* NiRu, slab model of the (101) surface, about 8 Å thick ({111} on the underlying cubic axes): PBE+SOC density of states within about 0.2 eV of the Fermi level 1.534 states/eV per atom
* ordered W0.8Mo0.2 in R-3m, no. 166: PBEsol density of states within about 0.2 eV of the Fermi level 0.493 states/eV per atom
* B19 PtTi (100) surface, 6.9 Å film: LDA density of states within about 0.2 eV of the Fermi level 1.275 states/eV per atom
* ThCr2Si2-type Ru2BaAs2 (101) surface in I4/mmm, no. 139, 11.8 Å film: PBE density of states within about 0.2 eV of the Fermi level 0.649 states/eV per atom
* Pd3P in Pnma, (010) surface, 11.1 Å film: PBEsol density of states within about 0.2 eV of the Fermi level 0.350 states/eV per atom
* scandium monosulfide, slab model of the (110) surface, about 11 Å thick: optB88-vdW density of states within about 0.2 eV of the Fermi level 0.511 states/eV per atom
* L12 FeNi3: PW91 density of states within about 0.2 eV of the Fermi level 0.748 states/eV per atom, spin polarisation near the Fermi level -58.69 %, largest spin moment on one atom 2.835 μB [expt.: ordered moment 2.97 μB (Cu3Au type, for Fe, ordered, neutron diffraction)]
* NiCoAs2 (11-20) surface in P-3m1, no. 164, 3.6 Å film: vdW-DF-C09 density of states within about 0.2 eV of the Fermi level 0.548 states/eV per atom